According to r²SCAN, InAgY (P6₃/mmc) has a reflectance (λ = 450 nm) of 37 %, a reflectance (λ = 550 nm) of 45 %, a reflectance (λ = 633 nm) of 57 % and a reflectance (λ = 650 nm) of 58 %.
At the r2SCAN+rVV10 level, Tl₆AtBr₅ (C2/m) shows an energy separation between the two highest valence bands of 0.39 eV.